Simulation summary

θ-CuAl<sub>2</sub>(101) (Al/Cu termination) with an OH adlayer, simulation cell of 1.41 nm² in the surface plane | r2SCAN+rVV10//rev-vdW-DF2 (remark: not checked against measurements; the surface itself rearranges; at best metastable in rev-vdW-DF2; may be far too high, as forms that rebuild the surface were set aside) | mean formation energy per adsorbate (12.1 per nm², against H2O(g) and H2(g)) -1.40 eV
adsorbed CH3C5H4 layer on iridium (100), simulation cell of 1.19 nm² in the surface plane | rev-vdW-DF2 (remark: not checked against measurements; a forced packing, past saturation) | mean formation energy per adsorbate (4.2 per nm², against CH4(g) and H2(g)) 4.92 eV